DFT results

PbGeSi4 (P3m1), (11-20) surface, 4.1 Å film; PBE; surface energy: 0.76 J/m²
Bi1 Ta1 Te4 (#31); PBEsol; volume: 30.7 Å³ per atom
As1 Nb4 P5 Ta2 (#8), neutral vacant Nb site (site 2 of 4), supercell size: 36 atoms, reference: pure elements; PET-OMat-S (machine-learned potential); formation energy: 3.59 eV
thortveitite (scandium disilicate), (110) face, film 15.2 angstroms in thickness; PBEsol0; computed band gap: 6.87 eV
C1 Hf4 N3 (#221); PET-OMAD-S (machine-learned potential); formation energy: -1.76 eV per atom
Hf1 Se2 Sn1 Te2 (#6), neutral Sn-on-Te antisite (next to 2 Hf and 1 Sn), supercell size: 24 atoms, reference: pure elements; PBE+D3(BJ); formation energy: 0.42 eV
Al4 As3 Sb1 (#8), (010) face, film 4.1 angstroms in thickness; PBE; computed smallest direct gap: 1.937 eV
Al3 As3 Ga2 P2 (#160), (11-20) face, film 5.9 angstroms in thickness; PBEsol; computed band gap: 0.26 eV